First-principles data

Crystal	Space group	Functional	DOS effective mass m_d* of the conduction band [m0]	Effective density of states in the conduction band at 300 K [cm⁻³]	Energy separation to the next conduction band [eV]	Hole effective mass [m0]	Density-of-states mass m_d* for holes [m0]	Effective DOS N_v (T = 300 K) [cm⁻³]
C10H5Cl4NS2	P21	r²SCAN+rVV10	8.9	6.7e+20	0.00	8.2	5.4	3.1e+20